DFT results

* Si2GeO6 in C2, no. 5, -3% biaxial strain in the (001) plane: PBEsol energy relative to the unstrained structure 6.551 meV/atom, ⟨σ∥⟩ (tension positive) -2.550 GPa
* Y2Sc2InGa2N7 in Imm2, +2% biaxial strain in the (010) plane: MACE-MPA-0 (machine-learned potential) energy relative to the unstrained structure 9.445 meV/atom, ⟨σ∥⟩ (tension positive) 5.948 GPa
* rhombohedral Sb in R-3m, -2.4% uniaxial strain along [0001]: PBE energy relative to the unstrained structure 2.285 meV/atom, uniaxial normal stress (compression negative) -0.836 GPa
* Al6Sb5As in Pm, no. 6, +1.5% uniaxial strain along [100]: PET-MAD-S 1.6 (machine-learned potential) energy relative to the unstrained structure 1.615 meV/atom, uniaxial normal stress (compression negative) 1.184 GPa